AuMn2Zn in I-4m2 / DFT-PBEsol (remark: not the ground state) / single-crystal elastic constant C12: 123.3 GPa / single-crystal elastic constant C13: 98.72 GPa / single-crystal elastic constant C33: 156.1 GPa / single-crystal elastic constant C44: 57.89 GPa / maximum atom-resolved spin moment: 3.485 Bohr magnetons / VRH Poisson's ratio: 0.330
Ag3Co in I4/mmm / DFT-PBEsol (remark: not the ground state) / single-crystal elastic constant C12: 112.4 GPa / single-crystal elastic constant C13: 115.9 GPa / single-crystal elastic constant C33: 162.5 GPa / single-crystal elastic constant C44: 62.99 GPa / maximum atom-resolved spin moment: 1.740 Bohr magnetons / VRH Poisson's ratio: 0.357